freestanding (100)-oriented HfO2 thin film 6 cation layers thick, cut from the ferroelectric orthorhombic Pca2_1 phase, polar axis along c, 1 NH3 adsorbed on each surface per 25 Å² cell; HSE06 on r²SCAN+rVV10 geometries (remark: not checked against measurements; sensitive to the arrangement of H); absolute value of the vacuum-level discontinuity across the film: 1.23 eV; ionisation energy minus that of the adsorbate-free film (taken from the bulk valence band edge, mean of both sides): -1.94 eV
unsupported (001) nanosheet comprising 6 cationic layers of m-ZrO2 (P21/c), adsorbate density 3 H2O/27 Å² on each face; LDA on r²SCAN+rVV10 geometries (remark: not checked against measurements; some molecules are loosely bound and turn easily; sensitive to the arrangement of H); absolute value of the vacuum-level discontinuity across the film: 1.02 eV
unsupported (-111) nanosheet comprising 5 cationic layers of m-Hf0.5Zr0.5O2 (P21/c), alternating Hf and Zr planes, 5 H2O adsorbed per 44 Å² cell on each surface; LDA on r²SCAN+rVV10 geometries (remark: not checked against measurements; some molecules are loosely bound and turn easily; sensitive to the arrangement of H); absolute value of the vacuum-level discontinuity across the film: 0.11 eV